Simulation summary

1. CrGeWO6 (P4_2nm), (110) facet, O (out of 3 O) termination above 2 O (out of 3 O) and Cr2Ge2W2O6: r2SCAN+U displacement of surface oxygen atoms away from the middle of the slab 0.11 Å
2. SrZnPdF6 (P312), (0001) facet, a half-occupied layer of ZnPd termination above 3 F: r2SCAN displacement of surface zinc atoms away from the middle of the slab -0.84 Å, displacement of surface palladium atoms away from the middle of the slab -0.97 Å
3. AgCu2PS4 (I-42m), (101) facet, a half-occupied layer of Ag termination above S: r2SCAN displacement of surface silver atoms away from the middle of the slab -0.81 Å
4. CaMg2Au (Cmcm), (100) facet, CaMg2Au termination above CaMg2Au: r2SCAN displacement of surface calcium atoms away from the middle of the slab -0.09 Å, displacement of surface magnesium atoms away from the middle of the slab -0.04 Å, displacement of surface gold atoms away from the middle of the slab -0.19 Å
5. LaCo2As2 (I4/mmm), (101) facet, As termination above Co: r2SCAN displacement of surface arsenic atoms away from the middle of the slab 0.05 Å
6. ZrIrSi (Pnma), (101) facet, ZrSi termination above Zr: r2SCAN displacement of surface zirconium atoms away from the middle of the slab -0.13 Å, displacement of surface silicon atoms away from the middle of the slab 0.00 Å
7. Er(SeO3)Cl (Pnma), (010) surface, ending in O over ErSeOCl: r2SCAN displacement of surface oxygen atoms away from the middle of the slab 0.03 Å
8. HfRh4Al3 (R-3m), (0001) facet, a half-occupied layer of Hf termination above Rh: r2SCAN displacement of surface hafnium atoms away from the middle of the slab -0.20 Å
9. Y3Si (Pnma), (100) facet, 2 Y termination above Si: r2SCAN displacement of surface yttrium atoms away from the middle of the slab -0.51 Å
10. Zr2V2C3 (C2/m), (100) facet, a half-occupied layer of C termination above Zr: r2SCAN displacement of surface carbon atoms away from the middle of the slab -0.21 Å
11. V2WO8 (Cm), (010) facet, V2WO8 termination above V2WO8: r2SCAN displacement of surface vanadium atoms away from the middle of the slab -0.20 Å, displacement of surface tungsten atoms away from the middle of the slab -0.01 Å
12. BaMn2As2 (I4/mmm), (101) facet, As termination above Mn: r2SCAN displacement of surface arsenic atoms away from the middle of the slab -0.07 Å
13. GaAl7O12 (R-3), (10-11) facet, 4 O termination above GaAl3: r2SCAN displacement of surface oxygen atoms away from the middle of the slab -0.04 Å
14. La2RhN3 (Immm), (001) surface, ending in half a plane of RhN over La: r2SCAN displacement of surface rhodium atoms away from the middle of the slab -0.18 Å, displacement of surface nitrogen atoms away from the middle of the slab -0.04 Å
15. Sc2MgGa2 (P4/mbm), (201) surface, ending in Ga over Sc: r2SCAN displacement of surface gallium atoms away from the middle of the slab 0.03 Å
16. Zr6CN (P-31c), (10-10) facet, a half-occupied layer of Zr4N2 termination above Zr4C: r2SCAN displacement of surface nitrogen atoms away from the middle of the slab -1.15 Å
17. BeGeN2 (Pna2_1), (010) facet, BeGeN2 termination above BeGeN2: r2SCAN displacement of surface nitrogen atoms away from the middle of the slab -0.03 Å, displacement of surface germanium atoms away from the middle of the slab -0.20 Å, displacement of surface beryllium atoms away from the middle of the slab -0.22 Å
18. Ag2RuF8 (C2/m), (100) facet, F termination above Ag: r2SCAN displacement of surface fluorine atoms away from the middle of the slab 0.04 Å
19. Zr3TiO (Pm-3m), (111) facet, a half-occupied layer of O termination above Zr3Ti: r2SCAN displacement of surface oxygen atoms away from the middle of the slab -0.28 Å
20. tetragonal scheelite BiVO4 (I41/a), (101) surface, ending in Bi over O: r2SCAN displacement of surface bismuth atoms away from the middle of the slab -0.21 Å
21. K2GeAs2 (Ibam), (130) facet, K termination above As and As: r2SCAN+rVV10 displacement of surface potassium atoms away from the middle of the slab -0.06 Å
22. HoIr2 (Fd-3m), (100) surface, ending in half a plane of Ir over Ho: r2SCAN displacement of surface iridium atoms away from the middle of the slab -0.18 Å
23. CdI2-type MgI2 (P-3m1), (0001) facet, I termination above Mg: r2SCAN+rVV10 displacement of surface iodine atoms away from the middle of the slab 0.00 Å
24. EuPt2 (Fd-3m), (100) surface, ending in half a plane of Pt over Eu: r2SCAN displacement of surface platinum atoms away from the middle of the slab -0.21 Å